Computed values

With ωB97M-V//ωB97X-D3(BJ), we obtain for gaseous Rh(CO)(NO) (name: carbonyl(nitrosyl)rhodium) (remark: not checked against measurements) an EA (vertical) of 0.74 eV.
With PBE0-D3(BJ), we obtain for the gas-phase reaction Cr(C6H6)2 → Cr(C6H6) + C6H6 (remark: not checked against measurements) a bond dissociation enthalpy at 298 K of 198.9 kJ mol⁻¹ and a reaction entropy ΔS<sub>r</sub> (298 K, 1 bar) of 251 J/(mol K).
With ωB97M-V//ωB97X-D3(BJ), we obtain for the reaction RhO(OH)<sub>2</sub>(g) + e⁻ → RhO(OH)(g) + OH⁻(g) (remark: not checked against measurements) a thermochemical reaction threshold ΔE(0 K) of 1.15 eV.
With a collision-limit estimate on r2SCAN-D4//PBE0-D3(BJ), we obtain for the gas-phase reaction AuCl(SMe2) → AuCl + Me2S (remark: not checked against measurements) a log10(k∞,max/s⁻¹) at 200 °C of -7.8, a log10(k∞,max/s⁻¹) at 300 °C of -3.4 and a log10(k∞,max/s⁻¹) at 400 °C of -0.3.